First-principles data

HgB2C8N8 (space group P-3m1, no. 164) by HLE16 → electron effective mass m* 1.67 m_0
C5FeO5 (space group C2/c, no. 15), under 1.5 GPa by LDA+U → electron effective mass m* 3.56 m_0
C46H26Br6N8O12 (space group P-1, no. 2), under 2 GPa by vdW-DF2 (remark: doubtful) → electron effective mass m* 4.85 m_0
La2Sn2O7 (space group Fd-3m) by revTPSS → electron effective mass m* 0.33 m_0
BaPd2O4 (space group P2_1/m, no. 11) by r2SCAN → electron effective mass m* 1.75 m_0
Pb2MoWO8 (space group I-4, no. 82) by r2SCAN → electron effective mass m* 1.18 m_0
MgHgTe2 (space group Pmn2_1, no. 31), uniaxial [010] strain of -0.75% by vdW-DF2 → electron effective mass m* 0.06 m_0
C7H8O2S (space group P-1) by rVV10 → electron effective mass m* 2.49 m_0
Ga5AlB2N8 (space group P3m1) by HSE06 → electron effective mass m* 0.33 m_0
boron phosphide (BP) (space group P4_2/mnm, no. 136) by GFN1-xTB (tight binding) → electron effective mass m* 0.75 m_0; vs expt.: BP (zincblende, F-43m): electron mass 0.67 m_e (300 K)
C6H12As2O8 (space group P-1, no. 2) by rVV10 (remark: doubtful) → electron effective mass m* 1.67 m_0
delafossite ScCuO2 (space group R-3m), +4.5% biaxial strain in the (11-20) plane by r2SCAN → electron effective mass m* 0.69 m_0
K5CuAs2 (space group R-3m, no. 166) by r2SCAN → electron effective mass m* 0.24 m_0
Ge6H14O5 (space group C2), at 3 GPa by r2SCAN+D3(BJ) → electron effective mass m* 0.79 m_0
ScSbY2O6 (space group R3, no. 146) by PBEsol (remark: doubtful) → electron effective mass m* 2.78 m_0
AlGaV2O8 (space group Cm, no. 8) by r2SCAN (remark: doubtful) → electron effective mass m* 2.17 m_0
thoreaulite (Ta2SnO6), under 10 GPa by PBEsol (remark: doubtful) → electron effective mass m* 1.61 m_0
La4Ti3O12 (space group R-3, no. 148), (0001) in-plane biaxial strain of -0.8% by r2SCAN → electron effective mass m* 1.83 m_0
C6H16I2N2Pd (space group C2/c) by r2SCAN+rVV10 → electron effective mass m* 1.15 m_0
scheelite lutetium niobate (space group I4_1/a, no. 88), +2.4% biaxial (001) strain at constant perpendicular cell length by r2SCAN → electron effective mass m* 2.24 m_0
As2SeTe2 (space group R-3m, no. 166) by r2SCAN → electron effective mass m* 0.10 m_0
Pb3Cd2S5 (space group I4/mmm, no. 139), (100) in-plane biaxial strain of -0.75% by r2SCAN+rVV10 (remark: doubtful) → electron effective mass m* 0.26 m_0
C2H6Zn (space group P21/c), at 2 GPa by HSE06+D3 → electron effective mass m* 0.95 m_0
double perovskite Ca2LaNbO6 by r2SCAN → electron effective mass m* 1.17 m_0